Simulation summary

- V3Cr3BP2 in P-62m, no spin: r²SCAN bulk modulus K 254 GPa